DFT results

At the r2SCAN+rVV10 level, YHfNi (P4/nmm, #129) shows a magnetic moment of 0.00 μ_B/atom.
At the DFT (r2SCAN) level, a (112)-oriented Zr₅AlSn₂ surface (I4/mcm, #140) shows a WF of 3.95 eV.